Calculated properties

the scandium vanadium nitride Sc₂VN₃ (P3̄m1) (+3.6% uniaxial strain parallel to [112̄0]) was studied in DFT (PBE), where its near-Fermi-level density of states (DOS, window half-width ≈ 0.2 eV) equals 0.293 states/eV per atom.
the titanium platinum telluride TiPtTe₄ (P2/m) was studied in PBE+D3(BJ), where its near-Fermi-level density of states (DOS, window half-width ≈ 0.2 eV) equals 0.586 states/eV per atom, its spin polarisation near the Fermi level equals 19.99 % and its largest local magnetic moment (spin contribution) equals 0.188 μB.
Within optB88-vdW, PtSeTe (P3m1) (-3.6% (101̄0) biaxial strain, out-of-plane dimension fixed) is found to have a near-Fermi-level density of states (DOS, window half-width ≈ 0.2 eV) of 0.362 states/eV per atom, a strain energy of 29.25 meV per atom and an avg. in-plane stress (+ = tension) of -5.992 GPa.
Within DFT (r2SCAN), fcc Al is found to have a near-Fermi-level density of states (DOS, window half-width ≈ 0.2 eV) of 0.357 states/eV per atom, an average electron speed at the Fermi level of 15.28 10⁵ m/s, an isotropic shear modulus μ (Hill approximation) of 43.92 GPa, a Young's modulus E in the Hill approximation of 113.8 GPa, an elastic stiffness constant C11 of 143.6 GPa and an elastic stiffness constant C12 of 67.18 GPa. In experiments on Al (Fm-3m), the shear modulus is 27.2 GPa (A1 (fcc), polycrystal), the Young's modulus is 69 GPa (bulk), the C11 is 108.2 GPa (fcc) and the C12 is 60.7 GPa (300 K).
Cu₃Al₅ intermetallic (Pmm2) (-1.5% uniaxial strain parallel to [001]) was studied in PBE+D3(BJ), where its near-Fermi-level density of states (DOS, window half-width ≈ 0.2 eV) equals 0.335 states/eV per atom.
Within DFT (PBEsol), BaCd₄La intermetallic (F4̄3m) (+0.75% uniaxial strain parallel to [001]) is found to have a near-Fermi-level density of states (DOS, window half-width ≈ 0.2 eV) of 0.687 states/eV per atom, a strain energy of 0.193 meV per atom and a uniaxial stress (+ tensile, − compressive) of 0.452 GPa.
NbWC (P3m1) was studied in DFT (PBE), where its near-Fermi-level density of states (DOS, window half-width ≈ 0.2 eV) equals 0.369 states/eV per atom and its average electron speed at the Fermi level equals 6.188 10⁵ m/s.
alpha-Sn (Fd-3m) was studied in DFT (PBE) (remark: doubtful), where its near-Fermi-level density of states (DOS, window half-width ≈ 0.2 eV) equals 0.083 states/eV per atom.
Within DFT (r2SCAN), CoFe intermetallic (Pm3̄m) (remark: doubtful) is found to have a near-Fermi-level density of states (DOS, window half-width ≈ 0.2 eV) of 3.169 states/eV per atom and an average electron speed at the Fermi level of 1.682 10⁵ m/s.
the cobalt copper cadmium nitride Co₃Cu₃Cd₂N₂ (P4̄m2) ((001) in-plane biaxial strain of +1.6%) was studied in DFT (PBE), where its near-Fermi-level density of states (DOS, window half-width ≈ 0.2 eV) equals 0.452 states/eV per atom, its spin polarisation near the Fermi level equals -40.47 %, its largest local magnetic moment (spin contribution) equals 1.027 μB, its strain energy equals 4.642 meV per atom and its avg. in-plane stress (+ = tension) equals 3.847 GPa.
Zr4Al3 (P6/mmm) (-1.2% biaxial strain in the (0001) plane) was studied in LAK, where its near-Fermi-level density of states (DOS, window half-width ≈ 0.2 eV) equals 0.442 states/eV per atom.
the thorium arsenide ThAs (Pm3̄m) was studied in DFT (r2SCAN), where its near-Fermi-level density of states (DOS, window half-width ≈ 0.2 eV) equals 0.785 states/eV per atom and its average electron speed at the Fermi level equals 4.806 10⁵ m/s.